Simulation summary

[r²SCAN-D4//ωB97X-D3(BJ)] C2F5⁻ formation by electron attachment to gas-phase C2F5I with loss of a neutral iodine atom, parent molecule: pentafluoroiodoethane (remark: not checked against measurements): reaction threshold energy from thermochemistry at 0 K = 0.48 eV
[PBE0-D3(BJ)//ωB97X-D3(BJ)] gas-phase dissociative ionization e⁻ + AsH2(OiPr) → AsH2 + OiPr⁺ (rearranged) + 2 e⁻ (remark: not checked against measurements): reaction threshold energy from thermochemistry at 0 K = 8.36 eV
[CCSD(T)//ωB97X-D3(BJ)] dissociative electron attachment to gas-phase GaO2 yielding O⁻ and GaO (remark: not checked against measurements): reaction threshold energy from thermochemistry at 0 K = 1.68 eV
[r²SCAN-D4//ωB97X-D3(BJ)] process POI2(g) + e⁻ → POI(g) + I⁺(g) + 2e⁻ (remark: not checked against measurements): reaction threshold energy from thermochemistry at 0 K = 11.28 eV
[B2GP-PLYP-D3(BJ)//ωB97X-D3(BJ)] Se(OH)2⁺ formation from gas-phase SeO(OH)2 (e⁻ + SeO(OH)2 → Se(OH)2⁺ + O + 2e⁻) (remark: not checked against measurements): reaction threshold energy from thermochemistry at 0 K = 12.79 eV
[ωB97M-V//ωB97X-D3(BJ)] electron-impact ion-pair formation from gas-phase TiOI giving TiI⁺ and O⁻ (remark: not checked against measurements; unsure, as CCSD(T) disagrees): reaction threshold energy from thermochemistry at 0 K = 12.31 eV
[ωB97M-V//ωB97X-D3(BJ)] NSi2H6⁺ (rearranged structure) + SiH2⁻ ion-pair channel of electron collisions with SiH2(NSi2H6) in the gas phase (remark: not checked against measurements): reaction threshold energy from thermochemistry at 0 K = 8.35 eV
[CCSD(T)//ωB97X-D3(BJ)] gas-phase ion-pair formation e⁻ + InMeEt → InMe⁺ + C2H5⁻ + e⁻ (remark: not checked against measurements): reaction threshold energy from thermochemistry at 0 K = 8.49 eV
[ωB97M-V//ωB97X-D3(BJ)] dissociative electron attachment to gas-phase HfH3Cl yielding H⁻ and HfH2Cl (remark: not checked against measurements): reaction threshold energy from thermochemistry at 0 K = 2.60 eV
[r²SCAN-D4//ωB97X-D3(BJ)] FeOF⁻ formation by electron attachment to gas-phase FeOF2 with loss of a neutral fluorine atom (remark: not checked against measurements; the double hybrid and the other functionals disagree): reaction threshold energy from thermochemistry at 0 K = 1.82 eV
[ωB97M-V//ωB97X-D3(BJ)] the gas-phase dissociative ionization e⁻ + GeCl2(NEt2) → GeCl(NEt2)⁺ + Cl + 2 e⁻ (remark: not checked against measurements): reaction threshold energy from thermochemistry at 0 K = 10.06 eV
[B2GP-PLYP-D3(BJ)//ωB97X-D3(BJ)] gas-phase dissociative electron attachment e⁻ + GeMe2I → GeMe2⁻ + I (remark: not checked against measurements): reaction threshold energy from thermochemistry at 0 K = 1.48 eV
[PBE0-D3(BJ)//ωB97X-D3(BJ)] the gas-phase dissociative ionization e⁻ + Ni(CO)3(NCMe) → Ni(CO)3⁺ + MeCN + 2 e⁻, NCMe: acetonitrile (remark: not checked against measurements; the double hybrid and the other functionals disagree): reaction threshold energy from thermochemistry at 0 K = 8.45 eV
[ωB97M-V//ωB97X-D3(BJ)] process e⁻ + GaCl(NH3) → GaCl⁻ + NH3 (DEA, gas phase) (remark: not checked against measurements): reaction threshold energy from thermochemistry at 0 K = 0.22 eV
[r²SCAN-D4//ωB97X-D3(BJ)] gas-phase ion-pair formation e⁻ + AuMe(PH3) → Au(PH3)⁺ + CH3⁻ + e⁻ (remark: not checked against measurements): reaction threshold energy from thermochemistry at 0 K = 9.90 eV
[ωB97M-V//ωB97X-D3(BJ)] the gas-phase dissociative electron attachment e⁻ + WHCl → WH⁻ + Cl (remark: not checked against measurements): reaction threshold energy from thermochemistry at 0 K = 3.46 eV
[PBE0-D3(BJ)//ωB97X-D3(BJ)] dissociative electron attachment to gas-phase GaBr2I yielding I⁻ and GaBr2 (remark: not checked against measurements): reaction threshold energy from thermochemistry at 0 K = -0.13 eV
[CCSD(T)//ωB97X-D3(BJ)] the gas-phase dissociative electron attachment e⁻ + HfCl3(OSiH3) → HfCl3⁻ + SiH3O (remark: not checked against measurements): reaction threshold energy from thermochemistry at 0 K = 4.74 eV
[r²SCAN-D4//ωB97X-D3(BJ)] the gas-phase dissociative electron attachment e⁻ + Si(OH)2(OEt)2 → Si(OH)2(OEt)⁻ + OEt (remark: not checked against measurements; a structure keeps a stray imaginary mode): reaction threshold energy from thermochemistry at 0 K = 3.77 eV
[ωB97M-V//ωB97X-D3(BJ)] the gas-phase ion-pair formation e⁻ + RhCp(py) → RhCp⁻ + pyridine⁺ + e⁻, py: pyridine (remark: not checked against measurements): reaction threshold energy from thermochemistry at 0 K = 10.50 eV
[r²SCAN-D4//ωB97X-D3(BJ)] gas-phase dissociative ionization e⁻ + AlH2(NMe3) → AlH2 + NMe3⁺ + 2 e⁻ (remark: not checked against measurements): reaction threshold energy from thermochemistry at 0 K = 8.69 eV
[PBE0-D3(BJ)//ωB97X-D3(BJ)] the gas-phase ion-pair formation e⁻ + Ga(iPr)2 → Ga(iPr)⁺ + iPr⁻ + e⁻ (remark: not checked against measurements): reaction threshold energy from thermochemistry at 0 K = 8.40 eV
[B2GP-PLYP-D3(BJ)//ωB97X-D3(BJ)] gas-phase dissociative electron attachment e⁻ + FeCpEt(CO) → FeCp(CO) + C2H5⁻ (remark: not checked against measurements; a ground state's spin is unsure; spin-contaminated): reaction threshold energy from thermochemistry at 0 K = 2.93 eV
[r²SCAN-D4//ωB97X-D3(BJ)] the gas-phase dissociative ionization e⁻ + MoO → Mo + O⁺ + 2 e⁻ (remark: not checked against measurements): reaction threshold energy from thermochemistry at 0 K = 19.03 eV